DFT results

Crystal, Symmetry, System, Method, Remark, Result, expt.
LaPd6Si4, P-6m2, "Sn substituting for Si (9-fold site), 1 in 12", optB86b-vdW, -, density of electronic states g(E) within roughly 0.4 eV on either side of the Fermi level 0.455 states/eV per atom, -
C3Ta2TiV3, P3m1, "Mn-for-vanadium substitution (Mn(V)) (site 1 of 3), 1 out of 12", DFT-HSE06, -, density of electronic states g(E) within roughly 0.4 eV on either side of the Fermi level 0.319 states/eV per atom; spin polarization ratio near the Fermi energy -4.45 %; net spin magnetization integrated over the cell 2.12 μ_B; largest single-site spin moment (m_max) 3.476 μ_B, -
Al2CuHf2Ni3, P3m1, -, DFT-PBEsol, -, density of electronic states g(E) within roughly 0.4 eV on either side of the Fermi level 0.526 states/eV per atom, -
CHfN2Ti2, P-3m1, -, DFT-HSE06, -, density of electronic states g(E) within roughly 0.4 eV on either side of the Fermi level 0.265 states/eV per atom, -
MgLaRu, P31m, "neutral H interstitial, 27-atom cell", DFT-HSE06, -, density of electronic states g(E) within roughly 0.4 eV on either side of the Fermi level 0.400 states/eV per atom, -
GeHfRu, Cc, "As-for-Ge substitution (As(Ge)) (next to 3 Hf and 6 Ru), 1 out of 12", r2SCAN+SOC, -, density of electronic states g(E) within roughly 0.4 eV on either side of the Fermi level 0.326 states/eV per atom, -
Al12Nb2TiW, Cmm2, "neutral Nb-on-Al antisite (Nb(Al)) (next to 8 Al, 3 Nb and 1 W), supercell of 48 atoms", BEEF-vdW, -, density of electronic states g(E) within roughly 0.4 eV on either side of the Fermi level 0.295 states/eV per atom, -
GaGeLaZn2, P4/nmm, "neutral Ge-on-Ga antisite (Ge(Ga)), supercell of 40 atoms", optB86b-vdW, -, density of electronic states g(E) within roughly 0.4 eV on either side of the Fermi level 0.286 states/eV per atom, -
CrO6Sr2Ti, Fm-3m, -, TASK, -, density of electronic states g(E) within roughly 0.4 eV on either side of the Fermi level 0.297 states/eV per atom; spin polarization ratio near the Fermi energy 99.87 %; largest single-site spin moment (m_max) 2.238 μ_B, -
CaF2-type Al2Pt, -, "Zn-for-Pt substitution (Zn(Pt)), 25% Zn doping", SOGGA11, -, density of electronic states g(E) within roughly 0.4 eV on either side of the Fermi level 0.355 states/eV per atom, -
CuSi3Sr, I4mm, "neutral Si monovacancy (V(Si)) (4-fold site), supercell of 25 atoms", r2SCAN+D3(BJ)-ATM, -, density of electronic states g(E) within roughly 0.4 eV on either side of the Fermi level 0.260 states/eV per atom, -
Zr2IrNi3Si4, P-4m2, "Ta substituting for Zr, 1 in 8", r2SCAN+SOC, -, density of electronic states g(E) within roughly 0.4 eV on either side of the Fermi level 0.352 states/eV per atom, -
TiAl7, P2/m, -, DFT-HSE06, -, density of electronic states g(E) within roughly 0.4 eV on either side of the Fermi level 0.373 states/eV per atom, -
Al2Au4CaSc, R-3m, "neutral Ca monovacancy (V(Ca)), supercell of 32 atoms", DFT-PBEsol, -, density of electronic states g(E) within roughly 0.4 eV on either side of the Fermi level 0.462 states/eV per atom, -
CoFe3P4, Pm, "Pt-for-Co substitution (Pt(Co)), 1 out of 4", DFT-r2SCAN, doubtful, density of electronic states g(E) within roughly 0.4 eV on either side of the Fermi level 0.318 states/eV per atom; net spin magnetization integrated over the cell 3.189 μ_B; largest single-site spin moment (m_max) 1.151 μ_B, -
NiSi8Ti4Zr3, Pm, "neutral Si monovacancy (V(Si)) (site 1 of 8), supercell of 32 atoms", DFT-r2SCAN, -, density of electronic states g(E) within roughly 0.4 eV on either side of the Fermi level 0.575 states/eV per atom, -
MoAl5, R-3c, "Hg substituting for Al (next to 9 Al and 3 Mo), 1 in 40", GAM, -, density of electronic states g(E) within roughly 0.4 eV on either side of the Fermi level 0.248 states/eV per atom, -
IrLaNi2, R3m, "Ag-for-Ir substitution (Ag(Ir)), 1 out of 8", SOGGA, -, density of electronic states g(E) within roughly 0.4 eV on either side of the Fermi level 0.900 states/eV per atom, -
AlIr5, Cmmm, -, DFT-r2SCAN, -, density of electronic states g(E) within roughly 0.4 eV on either side of the Fermi level 0.810 states/eV per atom, -
Nb7Pt, R-3m, "Au-for-Pt substitution (Au(Pt)), 1 out of 4", DFT-r2SCAN, -, density of electronic states g(E) within roughly 0.4 eV on either side of the Fermi level 0.797 states/eV per atom, -
Fe2PSiY, I4mm, -, MGGAC, -, density of electronic states g(E) within roughly 0.4 eV on either side of the Fermi level 0.563 states/eV per atom, -
B3Ni7, P63mc, "neutral B monovacancy (V(B)), supercell of 40 atoms", DFT-r2SCAN, -, density of electronic states g(E) within roughly 0.4 eV on either side of the Fermi level 0.675 states/eV per atom, -
In6N2P3Sb, Pm, "Si-for-P substitution (Si(P)) (site 2 of 3), 1 out of 6", v2-sregTM, -, density of electronic states g(E) within roughly 0.4 eV on either side of the Fermi level 0.192 states/eV per atom, -
Al7Ti3, P-1, "Sn-for-Al substitution (Sn(Al)) (site 3 of 4), 1 out of 21", DFT-HSE06, -, density of electronic states g(E) within roughly 0.4 eV on either side of the Fermi level 0.353 states/eV per atom, -
Ta2VMoC2, P3m1, "W substituting for V, 1 in 4", DFT-HSE06, -, density of electronic states g(E) within roughly 0.4 eV on either side of the Fermi level 0.338 states/eV per atom, -
Fe2Ge3Mn, Cmmm, -, DFT (LDA), -, density of electronic states g(E) within roughly 0.4 eV on either side of the Fermi level 0.737 states/eV per atom; spin polarization ratio near the Fermi energy -31.71 %; largest single-site spin moment (m_max) 2.315 μ_B, -
Ca4LaY3Ir4Zn4, C2, -, DFT-r2SCAN, -, density of electronic states g(E) within roughly 0.4 eV on either side of the Fermi level 0.595 states/eV per atom; energy relative to the composition-weighted average of CaLaIrZn and CaYIrZn in their Amm2 forms 0.902 meV/atom, -
CrN, I4/mmm, -, DFT-r2SCAN, -, density of electronic states g(E) within roughly 0.4 eV on either side of the Fermi level 0.115 states/eV per atom; largest single-site spin moment (m_max) 2.435 μ_B, "CrN (NaCl type): ordered moment = 2.4 μB (for Cr, low temperature, neutron diffraction)"
HfPTe, C2/m, "neutral Te vacancy, 30-atom cell", DFT-PBEsol, -, density of electronic states g(E) within roughly 0.4 eV on either side of the Fermi level 0.246 states/eV per atom, -
O6RuSr2Ta, Fm-3m, "Nb-for-Ta substitution (Nb(Ta)), 1 out of 4", DFT-r2SCAN, -, density of electronic states g(E) within roughly 0.4 eV on either side of the Fermi level 0.281 states/eV per atom; spin polarization ratio near the Fermi energy -81.45 %; net spin magnetization integrated over the cell 4 μ_B; largest single-site spin moment (m_max) 0.809 μ_B, -
MgLa2Sn9, P4/mmm, "neutral Sn vacancy (site 3 of 4), 24-atom cell", r2SCAN+SOC, -, density of electronic states g(E) within roughly 0.4 eV on either side of the Fermi level 0.521 states/eV per atom, -
Al4Ga2PdY, P4/mmm, "neutral Y self-interstitial (Y(i)), supercell of 32 atoms", DFT-HSE06, -, density of electronic states g(E) within roughly 0.4 eV on either side of the Fermi level 0.242 states/eV per atom, -